crystal & space group & theory & remark & result \\
\hline
BaHgS2 & Pmc21 & HSE06+SOC & - & undoped Seebeck coefficient (a, 900 K) -834 μV/K; undoped Seebeck coefficient (b, 900 K) -916 μV/K; undoped Seebeck coefficient (c, 900 K) -520 μV/K \\
bismuth scandium sulfide Bi$_3$ScS$_6$ & R-3, rhombohedral & HSE06+SOC & - & undoped Seebeck coefficient (900 K) 141 μV/K \\
AuCsH$_3$N & C2/c, monoclinic & HSE06+SOC & - & undoped Seebeck coefficient (second, 600 K) -41 μV/K \\
ordered Ba$_{0.2}$Sr$_{0.8}$Te & I4/mmm, tetragonal & HSE06+SOC & - & undoped Seebeck coefficient (a, 900 K) -389 μV/K \\
C$_6$H$_4$N$_{10}$S$_2$Zn & C2/c, monoclinic & r2SCAN+SOC & The undoped crystal's own electrons and holes change the coefficient by 10 μV/K or more up to 10¹⁸ per cm³ at 900 K, and the second set's often at heavier doping and lower temperature too. Those values hang on the gap, and on giving electrons and holes the same relaxation time. r2SCAN usually makes a gap too narrow. HSE06 gives these bands a gap of 2.39 eV; The holes are so heavy that they may hop rather than move in bands, which the calculation assumes & undoped Seebeck coefficient (900 K) -160 μV/K \\
CdCu$_2$S$_2$Se$_2$Si & Fmm2, orthorhombic & HSE06+SOC & - & undoped Seebeck coefficient (a, 900 K) -565 μV/K; undoped Seebeck coefficient (b, 900 K) -791 μV/K; undoped Seebeck coefficient (c, 900 K) -744 μV/K \\
barium strontium antimonide BaSr$_2$Sb$_2$ & P-3m1, trigonal & r2SCAN+SOC & The undoped crystal's own electrons and holes change the coefficient by 10 μV/K or more up to 10¹⁸ per cm³ at 900 K, and the second set's often at heavier doping and lower temperature too. Those values hang on the gap, and on giving electrons and holes the same relaxation time. r2SCAN usually makes a gap too narrow. HSE06 gives these bands a gap of 1.58 eV & undoped Seebeck coefficient (600 K) -394 μV/K \\
CuCoPtS4 & Imma & HSE06+SOC & - & undoped Seebeck coefficient (600 K) -583 μV/K; undoped Seebeck coefficient (900 K) -391 μV/K \\
MoS$_2$Se$_6$W$_3$ & P3m1, trigonal & r2SCAN+SOC & The undoped crystal's own electrons and holes change the coefficient by 10 μV/K or more up to 10¹⁸ per cm³ at 600 K and up to 10¹⁹ at 900 K, and the second set's often at heavier doping and lower temperature too. Those values, of which some even have their sign reversed, hang on the gap, and on giving electrons and holes the same relaxation time. r2SCAN usually makes a gap too narrow. HSE06 gives these bands a gap of 0.78 eV & undoped Seebeck coefficient (c, 300 K) 1128 μV/K; undoped Seebeck coefficient (c, 600 K) 750 μV/K; undoped Seebeck coefficient (c, 900 K) 557 μV/K \\
Na2PtO3 & Fddd & r2SCAN+SOC & - & undoped Seebeck coefficient (900 K) -640 μV/K \\
lanthanum telluride LaTe$_2$ & Pma2, orthorhombic & r2SCAN+SOC & The undoped crystal's own electrons and holes change the coefficient by 10 μV/K or more up to 10²⁰ per cm³ at 300 K, up to 10²⁰ at 600 K and up to 10²⁰ at 900 K, and the second set's often at heavier doping and lower temperature too. Those values hang on the overlap, and on giving electrons and holes the same relaxation time. r2SCAN can close a real gap. HSE06 gives these bands no gap & undoped Seebeck coefficient (b, 600 K) 37 μV/K; undoped Seebeck coefficient (b, 900 K) 33 μV/K \\
Ba$_2$BiCa$_2$SSb & I4mm, tetragonal & HSE06+SOC & - & undoped Seebeck coefficient (300 K) 7 μV/K \\
ordered Ge$_{0.3125}$Si$_{0.6875}$ & P1, triclinic & HSE06+SOC & - & undoped Seebeck coefficient (best conducting, 900 K) -22 μV/K \\
SrYAgSe3 & Cmcm & HSE06+SOC & - & undoped Seebeck coefficient (a, 900 K) -451 μV/K; undoped Seebeck coefficient (b, 900 K) -236 μV/K; undoped Seebeck coefficient (c, 900 K) 479 μV/K \\
Ba3Zr2S7 & I4/mmm & r2SCAN+SOC & The undoped crystal's own electrons and holes change the coefficient by 10 μV/K or more up to 10¹⁸ per cm³ at 600 K and up to 10¹⁹ at 900 K, and the second set's often at heavier doping and lower temperature too. Those values, of which some even have their sign reversed, hang on the gap, and on giving electrons and holes the same relaxation time. r2SCAN usually makes a gap too narrow. HSE06 gives these bands a gap of 1.24 eV & undoped Seebeck coefficient (600 K) -528 μV/K; undoped Seebeck coefficient (900 K) -374 μV/K \\
orthorhombic perovskite BaO$_3$Pb & - & HSE06+SOC & - & undoped Seebeck coefficient (c, 300 K) -138 μV/K; undoped Seebeck coefficient (c, 600 K) -89 μV/K; undoped Seebeck coefficient (c, 900 K) -78 μV/K \\